Computed values

Zr₄GeC₂As [P6̄m2] was studied in DFT-PBEsol, where its enthalpy of formation equals -1.0 eV/atom.
In experiments on AlN (hexagonal, P63mc), the formation enthalpy is -318 kJ/mol (298.15 K). AlN [P4₂/mnm] was studied in MACE-MPA-0 (machine-learned potential), where its enthalpy of formation equals -1.4 eV/atom.
Within rVV10, MgSnS₂ [P6₃mc] is found to have an enthalpy of formation of -1.0 eV/atom.
Ta₂AlC [R3m] was studied in PET-OMat-S (machine-learned potential), where its enthalpy of formation equals -0.5 eV/atom.
Within HSE06+D3(BJ), H₄SnN₂F₂ [C2/m] is found to have an enthalpy of formation of -1.1 eV/atom.
Within DFT (r2SCAN), MgCoGa [I4mm] is found to have an enthalpy of formation of -0.1 eV/atom.
Within r2SCAN+D3(BJ), ScIn2Ga2N5 [R3m] is found to have an enthalpy of formation of -0.6 eV/atom.
CsAuTe₃ [C2/c] was studied in DFT-PBEsol, where its enthalpy of formation equals -0.4 eV/atom.
Within PBEsol+D3(BJ), MgK₂ZnH₆ [Fm3̄m] is found to have an enthalpy of formation of -0.2 eV/atom.
YNiAs [P6̄m2] was studied in DFT-PBEsol, where its enthalpy of formation equals -1.1 eV/atom.
Within SCAN, LaScNiCu [Amm2] (remark: doubtful: it includes the strain energy of another functional's geometry) is found to have an enthalpy of formation of -0.3 eV/atom.
Ti₃C [Immm] was studied in DFT (r2SCAN), where its enthalpy of formation equals -0.5 eV/atom.